We ran RPBE on Mg at the Σ7 (321)[-111] symmetric tilt grain boundary in bcc Mo (one solute atom per 0.93 nm²) (remark: only its sign in r2SCAN was checked against measurements) and found that its change in ideal work of separation per segregant atom, Rice-Wang thermodynamic model, segregant at its most favourable site on either fracture surface (negative if embrittling) is -1.13 eV.